r2SCAN+rVV10 predicts that P21/c MoO2(010) on P63/mmc C(0001) has an interfacial work of separation of 0.31 J/m², a shortest interfacial contact distance of 3.01 Å and a ΔΦ (film relative to the substrate) of 1.72 eV. r2SCAN+rVV10 gives a monoclinic MoTe2(001)/hexagonal Hf5Ge3(10-11) stack an interfacial work of separation of 1.65 J/m², a shortest interfacial contact distance of 2.83 Å and a ΔΦ (film relative to the substrate) of 1.13 eV. r2SCAN+rVV10 gives C2/m TaTe2(20-1) on R-3m RbErS2(10-14) (remark: this method failed a lab check: work of separation) an interfacial work of separation of 0.32 J/m². r2SCAN+rVV10 predicts that a cubic Cu(111)/orthorhombic NiSi(011) stack has an interfacial work of separation of 3.02 J/m², a shortest interfacial contact distance of 2.20 Å and a ΔΦ (film relative to the substrate) of 0.17 eV. r2SCAN+rVV10 predicts that an orthorhombic SrRuO3(100)/trigonal BaMg2Sb2(10-11) stack (remark: this method failed a lab check: work of separation) has an interfacial work of separation of 1.27 J/m². r2SCAN+rVV10 predicts that a trigonal SnSe2(0001)/cubic ScN(100) stack has an interfacial work of separation of 0.58 J/m², a shortest interfacial contact distance of 2.95 Å and an interfacial dipole shift of 1.16 eV. r2SCAN+rVV10 gives a cubic NdHg(111)/rhombohedral RhF3(01-12) stack (remark: this method failed a lab check: work of separation) an interfacial work of separation of 3.97 J/m². r2SCAN+rVV10 predicts that an orthorhombic Sb2S3(100)/tetragonal MgGeP2(001) stack has an interfacial work of separation of 0.59 J/m², a shortest interfacial contact distance of 2.10 Å and an interfacial dipole shift of -0.15 eV.